Experiment gives SrTiO3 (Pm-3m) at ambient pressure a band gap of 3.2 eV (298 K). We ran GW (G₀W₀@PBE) on cubic strontium titanate (at 12 GPa) and found that its calculated band gap is 3.40 eV.
We ran PBE+D3(BJ) on CuInI4 (P-3m1) (+2.4% biaxial strain in the (0001) plane) and found that its density of states within about 0.4 eV of the Fermi level is 0.827 states/eV per atom, its energy relative to the unstrained cell is 4.765 meV/atom and its mean in-plane stress, positive in tension is 1.008 GPa.
We ran PBEsol on Na2Nb3S6Te (P-62m) and found that its density of states within about 0.4 eV of the Fermi level is 0.340 states/eV per atom.
When SnSi6C7 (R3m) ((11-20) plane strained biaxially by +2%) is calculated with MACE-MPA-0 (machine-learned potential), the energy relative to the unstrained cell is 12.63 meV/atom and the mean in-plane stress, positive in tension is 8.686 GPa.
We ran PBE on LaMn4In8 (I4/mmm) and found that its density of states within about 0.4 eV of the Fermi level is 0.670 states/eV per atom, its spin polarisation near the Fermi level is -35.98 % and its largest spin moment on one atom is 2.828 μB.
When Mn2VP2O9 (I4cm) is calculated with PBE+U, the net magnetic moment is 0.00 μB per atom.
When MnFe2Ni9 (Cmmm) is calculated with PBE, the density of states within about 0.4 eV of the Fermi level is 0.791 states/eV per atom, the spin polarisation near the Fermi level is -34.66 % and the largest spin moment on one atom is 3.192 μB.
When Ta2RuFe (P4/mmm) (same cell size and shape as V2RuFe) is calculated with RPBE, the net magnetic moment is 0.29 μB per atom.
We ran PBEsol on GeSnO4 (Pmn21) and found that its volume is 10.8 Å³ per atom.
We ran r2SCAN+D3(BJ) on Cd4SSeTe2 (Pm) (at 1 GPa) and found that its calculated band gap is 0.61 eV.
We ran HSE06 on MnNBr (P-6m2) (remark: not the ground state) and found that its net magnetic moment is 1.33 μB per atom.
When BaSrZr2O6 (Pmm2) (-0.75% biaxial strain in the (001) plane) is calculated with r²SCAN (remark: doubtful), the longest distance from O to its first shell of neighbours is 2.138 Å.